Calculated properties

An In atom (with a share of the trapped electrons; neighbours O at 2.09, 2.15 and 2.32 Å; nearest metal In at 2.85 Å; 3.81 Å from the defect) at interstitial H (charge -1; as a hydroxyl; nearest metals In at 2.5 Å, In at 2.5 Å, In at 2.6 Å, In at 2.8 Å and In at 3.2 Å) in amorphous In-Ga oxide (In:Ga = 3:1) was studied in HSE06 on r²SCAN geometries (remark: such values missed their lab check, which had only other elements; a learned potential made the glass; metals trap two of the electrons, and in HSE06 such forms are almost never as stable as charge +1; includes a lasting rearrangement of the glass), where its ¹¹⁵In NMR quadrupolar coupling parameter C_Q equals 365 MHz and its quadrupolar asymmetry parameter ηQ equals 0.09.
Within LAK on r²SCAN geometries, an In atom (bonded to 6 O at 2.11 to 2.63 Å) in a-InZnO (In:Zn = 1:2) (pristine, quenched model 3) (remark: such values missed their lab check, which had only other elements; a learned potential made the glass) is found to have a ¹¹⁵In NMR quadrupolar coupling parameter C_Q of 213 MHz.
An In atom (bonded to 5 O; 3.38 Å from the defect) at interstitial H (charge -1; as H on metal; nearest metals Zn at 1.7 Å, In at 1.9 Å, In at 2.7 Å, In at 3.3 Å and Ga at 3.3 Å) in amorphous InGaZnO_x (In/Ga/Zn molar ratio 5/1/3) was studied in LAK on r²SCAN geometries (remark: such values missed their lab check, which had only other elements; a learned potential made the glass; usually not the lowest form at this charge), where its ¹¹⁵In NMR quadrupolar coupling parameter C_Q equals -255 MHz.
An In atom (bonded to 6 O; 3.80 Å from the defect) at an O vacancy holding one H (charge +1; as H on metal; the missing O was bonded to 3 Ga; nearest metals Ga at 1.6 Å, Ga at 2.8 Å, Ga at 2.9 Å, In at 3.1 Å and Ga at 3.5 Å) in a-InGaO (In:Ga = 1:2) was studied in r2SCAN (remark: such values missed their lab check, which had only other elements; a learned potential made the glass; the sign means little, as η is near 1), where its ¹¹⁵In NMR quadrupolar coupling parameter C_Q equals -149 MHz and its quadrupolar asymmetry parameter ηQ equals 0.99.
Within HSE06 on r²SCAN geometries, an In atom (bonded to 6 O; to 5 O without the defect; 2.93 Å from the defect) at an O vacancy (charge +2; the missing O was bonded to 2 In, 1 Ga and 1 Zn; nearest metals In at 1.9 Å, Ga at 2.0 Å, In at 2.6 Å, In at 2.9 Å and Zn at 3.2 Å) in amorphous In-Ga-Zn oxide (In:Ga:Zn = 3:1:2) (remark: such values missed their lab check, which had only other elements; a learned potential made the glass; includes a lasting rearrangement of the glass) is found to have a ¹¹⁵In NMR quadrupolar coupling parameter C_Q of 216 MHz.
Within r2SCAN, an In atom (bonded to 5 O; 3.27 Å from the defect) at interstitial H (charge +1; as a hydroxyl; nearest metals In at 2.7 Å, In at 2.7 Å, In at 2.9 Å, Zn at 3.1 Å and In at 3.1 Å) in amorphous InGaZnO_x (In/Ga/Zn molar ratio 10/1/1) (remark: such values missed their lab check, which had only other elements; a learned potential made the glass) is found to have a ¹¹⁵In NMR quadrupolar coupling parameter C_Q of 207 MHz and a quadrupolar asymmetry parameter ηQ of 0.70.
Within LAK on r²SCAN geometries, an In atom (bonded to 6 O at 2.10 to 2.25 Å) in a-InZnO (In:Zn = 5:1) (pristine, quenched model 4) (remark: such values missed their lab check, which had only other elements; a learned potential made the glass) is found to have a ¹¹⁵In NMR quadrupolar coupling parameter C_Q of -138 MHz.
Within HSE06 on r²SCAN geometries, an In atom (bonded to 5 O; 3.03 Å from the defect) at an O vacancy (charge +2; the missing O was bonded to 3 In; nearest metals In at 2.3 Å, In at 2.3 Å, In at 2.6 Å, In at 3.0 Å and In at 3.5 Å) in In₂O₃ in the amorphous state (remark: such values missed their lab check, which had only other elements; a learned potential made the glass; includes a lasting rearrangement of the glass) is found to have a ¹¹⁵In NMR quadrupolar coupling parameter C_Q of 209 MHz.